Q: What does RPBE on PBEsol geometries give for H_i at the 71° mixed 1/2⟨111⟩ dislocation in Ta (Im-3m, No. 229) (Burgers vector 1/2⟨111⟩, line along ⟨111⟩, glide plane (110), one defect per 8.5 Å of line) (remark: the same calculation in r2SCAN missed its lab check)?
A: The binding energy to the dislocation (positive if they attract) is 0.16 eV.

Q: What does HSE06 on r2SCAN geometries give for Co_i at the 90° Shockley partial in Ge (Fd-3m, No. 227) (Burgers vector 1/6⟨112⟩, line along ⟨110⟩, glide plane (111), core structure: glide set, with the double-period reconstruction, one defect per 16.1 Å of line) (remark: the same calculation in r2SCAN missed its lab check in Si; an electronic state is unsure)?
A: The binding energy to the dislocation (positive if they attract, Fermi level at mid-gap, charge -1 at the core and +1 in the bulk) is 0.29 eV, the binding energy to the dislocation (positive if they attract, charge +1) is 0.14 eV and the binding energy to the dislocation (positive if they attract, charge 0) is 0.74 eV.

Q: What does dielectric-dependent r2SCAN hybrid on r2SCAN geometries give for Ni_Si at an a-type edge threading dislocation in SiC (P6₃mc, No. 186) (4H polytype, Burgers vector 1/3⟨11-20⟩, line along [0001], glide plane (1-100), lowest core structure found, one defect per 10.1 Å of line) (remark: the same calculation in r2SCAN missed its lab check in Si; may not be converged with the cell's size; a better reconstructed core would probably bind less)?
A: The binding energy to the dislocation (positive if they attract, charge -1) is 2.41 eV.

Task: estimate the HSE06 on r2SCAN geometries result for magnesium on the gallium sublattice at the Ga-core 30° Shockley partial dislocation in GaSb (F-43m, No. 216) (Burgers vector 1/6⟨112⟩, line along ⟨110⟩, glide plane (111), core structure: glide set, with its core atoms paired along the line, one defect per 17.3 Å of line) (remark: the same calculation in r2SCAN missed its lab check in Si; includes the potential of a charged line, which depends on the cell; an electronic state is unsure).
Answer: binding energy to the dislocation (positive if they attract, Fermi level 0.1 eV above the valence band) 0.38 eV and binding energy to the dislocation (positive if they attract, Fermi level 0.69 eV above the valence band) 0.22 eV

Task: estimate the r²SCAN result for Bi at an Si lattice site, negative Frank partial (vacancy type), in Si (Fd-3m, No. 227) (Burgers vector 1/3⟨111⟩, line along ⟨110⟩, fault plane (111), core structure: 5/7 ring, with every atom fourfold, one defect per 15.4 Å of line) (remark: this method missed its lab check).
Answer: binding energy to the dislocation (positive if they attract, charge +1) 0.76 eV

Q: What does r²SCAN give for Fe substituting for Ga at the As core of the full 60° dislocation in GaAs (F-43m, No. 216) (Burgers vector 1/2⟨110⟩, line along ⟨110⟩, glide plane (111), core structure: glide set, with a 5/7 ring and a single period, one defect per 16.0 Å of line) (remark: this method missed its lab check in Si)?
A: The binding energy to the dislocation (positive if they attract, charge 0) is 0.34 eV.

Task: estimate the r²SCAN result for substitutional As on the O site at a perfect basal ⟨a⟩ screw dislocation in ZnO (P6₃mc, No. 186) (Burgers vector 1/3⟨11-20⟩, line along ⟨11-20⟩, core structure: shuffle set, in the middle of a six-membered ring, one defect per 12.9 Å of line) (remark: this method missed its lab check in Si; the core shifts or is rebuilt, so it depends on the defects' spacing).
Answer: binding energy to the dislocation (positive if they attract, Fermi level 0.01 eV above the valence band) 2.90 eV and binding energy to the dislocation (positive if they attract, Fermi level 1.19 eV above the valence band) 1.14 eV

Q: What does dielectric-dependent r2SCAN hybrid on r2SCAN geometries give for substitutional F on the N site at a perfect basal ⟨a⟩ screw dislocation in GaN (P6₃mc, No. 186) (Burgers vector 1/3⟨11-20⟩, line along ⟨11-20⟩, core structure: shuffle set, in the middle of a six-membered ring, one defect per 12.7 Å of line) (remark: the same calculation in r2SCAN missed its lab check in Si)?
A: The binding energy to the dislocation (positive if they attract, charge +2) is 1.52 eV.

Task: estimate the HSE06 on r2SCAN geometries result for Cd on Al's site at the threading screw (c-type) dislocation in AlN (P63mc) (Burgers vector [0001], line along [0001], lowest core structure found, one defect per 10.0 Å of line) (remark: the same calculation in r2SCAN missed its lab check in Si).
Answer: binding energy to the dislocation (positive if they attract, Fermi level 1.8 eV above the valence band) 3.04 eV and binding energy to the dislocation (positive if they attract, Fermi level 3.94 eV above the valence band) 2.78 eV